Calculated properties

Formula	Space group	Case	experimental value	Theory	Remark	E_vac − E_CBM [eV]
SrCu2Se2	P-3m1	(11-20) surface, d_slab = 10.3 Å	-	WC	-	3.0
In2HfSiO7	Cm	(010) surface, d_slab = 13.2 Å	-	GGA-PBEsol	-	4.3
Mg2Cd3S3Se2	R3m	(11-20) surface, d_slab = 8.3 Å	-	r²SCAN	-	3.8
Sc5AlN6	Cmmm	(010) surface, 13.2 Å film	-	GGA-PBEsol	-	3.3
Bi2Te3	R3m	two-dimensional (2D) nanosheet, layer count 2	Bi2Te3 (R-3m): electron affinity = 5.2 eV	LDA	doubtful	4.7
LaCoO3	Pnma	(001) surface, d_slab = 5.4 Å	-	HSE	-	3.8
Li2HfCl6	R-3	two-dimensional (2D) nanosheet, layer count 2	-	r2SCAN+D3(BJ)-ATM	-	3.8
scheelite-type LuPO4	-	(001) surface, d_slab = 5.5 Å	-	HLE16	-	3.0
WO2F2	-	Nb dopant on a W site in a sheet, with 25% niobium	-	HISS	-	8.3
Cs3F2Cl	P-3m1	(10-10) surface, d_slab = 11.4 Å	-	PBEsol+D3(BJ)	-	0.8
CuBiSeTe	-	neutral Se on the Te site in a sheet, 32-atom simulation cell	-	vdW-DF3-opt2	-	5.0
CuHg2BS4	I-4	(100) surface, 5.4 Å film	-	HSE12+SOC	-	3.0